Formula & Symmetry & System & Method & Remark & Equilibrium activation energy for diffusion by the Nb vacancy mechanism, relative to its most stable site (Nb-rich limit) [eV] & Equilibrium activation energy for diffusion by the Nb vacancy mechanism, relative to its most stable site (N-rich limit) [eV] \\
\hline
Nb4N3 & I4/mmm, #139 & dissolved Ru, Δμi ≤ 0 and vacancy E_f ≥ 0 as the only bounds on the rich limits, no limits from other compounds & optB86b-vdW on r2SCAN geometries & the same calculation in r2SCAN missed its lab check & 5.06 & 3.05 \\
niobium mononitride & P-6m2, #187 & dissolved Al, Δμi ≤ 0 and vacancy E_f ≥ 0 as the only bounds on the rich limits, no limits from other compounds & optB86b-vdW on r2SCAN geometries & the same calculation in r2SCAN missed its lab check & 5.98 & 3.31 \\
Nb2N & P-31m & dissolved Si, rich limits set by the pure elements or spontaneous vacancies, ignoring other compounds & r2SCAN & this method missed its lab check & 6.61 & 3.67 \\